Calculated properties

Task: estimate the r2SCAN result for YRh2Cu3 (space group P6/mmm).
Answer: μ_Rh 0.35 μB

Task: estimate the r²SCAN+U result for Pb2VOF6 (space group C2/c).
Answer: μ_V 0.74 μB and μ_O -0.11 μB

Q: What does r²SCAN+U+rVV10 give for potassium chromium tin bromide (K2CrSnBr6) (space group P21/c)?
A: The μ_Cr is 3.57 μB.

Task: estimate the r2SCAN result for EuTiV2O8 (space group C2).
Answer: μ_Eu 6.52 μB, μ_Ti 0.10 μB and μ_V 0.07 μB

Q: What does r2SCAN give for manganese iron tin nitride (MnFe2SnN) (space group P4/mmm)?
A: The μ_Mn is -3.03 μB, the μ_Fe is 2.36 μB and the μ_N is 0.06 μB.

Task: estimate the r²SCAN+U result for Ba3Fe2InO9 (space group P-3m1).
Answer: μ_Fe 3.36 μB

Task: estimate the r²SCAN+U result for FrGdMo2O8 (space group P-3m1).
Answer: μ_Gd 6.85 μB

Task: estimate the r2SCAN result for intermetallic NbFe4Zn (space group F-43m).
Answer: μ_Nb -1.03 μB, μ_Fe 2.27 μB and μ_Zn -0.10 μB

Q: What does r²SCAN+U give for cesium cerium chloride (Cs5Ce2Cl12) (space group C2/m)?
A: The μ_Ce is 0.54 μB.

Task: estimate the r²SCAN+U result for Na2VO(SO4)2 (space group P212121).
Answer: μ_V 0.73 μB

Task: estimate the r2SCAN result for intermetallic PuPt4Au (space group F-43m).
Answer: μ_Pu 4.50 μB, μ_Pt -0.10 μB and μ_Au -0.03 μB

Task: estimate the r²SCAN+U result for thallium mercury uranium chloride (Tl2HgUCl6) (space group P1).
Answer: μ_U 1.87 μB

Task: estimate the r²SCAN+rVV10 result for K3Pu2HfSe6 (space group C2/m).
Answer: μ_Pu 5.06 μB and μ_Hf 0.14 μB

Q: What does r2SCAN give for titanium cobalt boride (Ti2Co21B6) (space group Fm-3m)?
A: The μ_Ti is -0.41 μB and the μ_B is -0.09 μB.

Task: estimate the r2SCAN result for gadolinium copper silicide (GdCuSi) (space group P63/mmc).
Answer: μ_Gd 7.10 μB and μ_Si -0.06 μB

Q: What does r2SCAN give for intermetallic FeRuPtAl (space group F-43m)?
A: The μ_Fe is 3.36 μB, the μ_Ru is 0.92 μB and the μ_Pt is 0.30 μB.